r2SCAN+rVV10 run on (2×1)-reconstructed Si0.5Ge0.5(100) surface with each dimer atom terminated by one fluorine atom, etch step (*Ge)(*Si)(*SiF)GeF + HF(g) → (*Ge)(*SiF)GeF2 + *SiH (HF breaking the Ge-Si back bond), at the Ge that starts bonded to F at 1.75, Si at 2.40, Si at 2.47 and Ge at 2.44 Å, whose 2.40 Å bond breaks, 1.22 nm² cell (remark: one random arrangement of the alloy) finished: Ge-F distance at the transition state (a bond that the reaction forms) = 1.97 Å, Si-H distance at the transition state (a bond that the reaction forms) = 1.90 Å, F-H distance at the transition state (a bond that the reaction breaks) = 1.10 Å, Ge-Si distance at the transition state (a bond that the reaction breaks) = 3.00 Å, lower bound on the transition state's imaginary frequency = 588 cm-1